Computed values

hexagonal BN (P-6m2, No. 187), ε_biax = +3% in the (0001) plane / r²SCAN+rVV10 (remark: doubtful) / hole effective mass mh* harmonically averaged over directions: 0.997 m_e
monoclinic ordered Cd0.25Zn0.75Se0.5Te0.5 (Pm, No. 6) / BLYP+D3 (remark: doubtful: it includes the strain energy of another functional's geometry) / E_form: -0.56 eV/atom
trigonal AlIn2NAs2 (P3m1, No. 156) / revPBE / D(E) averaged from about 0.2 eV below to about 0.2 eV above EF: 0.117 states/eV per atom
In3Au5S4 (C2/m) / MACE-MPA-0 (machine-learned potential) (remark: doubtful: it relaxed to a cell whose proportions differ from the given one's by over 8%) / Voigt–Reuss–Hill shear modulus: 6.11 GPa / E_VRH: 17.07 GPa